DFT results

[DFT (r2SCAN)] amorphous InGaZnO4 (cooled at 3 K/ps), O atom (bonded to 2 Ga and 2 Zn; 3.14 Å from the defect) at an O vacancy holding two H (charge +2; as one H on metal and a hydroxyl; the missing O was bonded to 2 In, 1 Ga and 1 Zn; nearest metals Ga at 1.9 Å, Zn at 2.1 Å, In at 2.3 Å, In at 2.5 Å and Zn at 3.3 Å) (remark: not checked against measurements; a learned potential made the glass; without the cell's charged background, about 0.2 eV higher per unit of positive charge; with the core hole its sign may differ): initial-state O 1s core-level shift (CLS) from the mean O binding energy in the defect-free film = 0.63 eV, initial-state ΔBE(O 1s) vs. the same atom without the defect = 0.21 eV